Simulation summary

| Compound | Method | Work of separation W_sep [J m⁻²] | Shortest interatomic distance across the interface [angstrom] | Interface dipole (ID) [eV] |
|---|---|---|---|---|
| F-43m InP(110) on R-3m Ba3Nb2O8(01-12) | r2SCAN+rVV10 | 0.99 | 2.20 | 1.69 |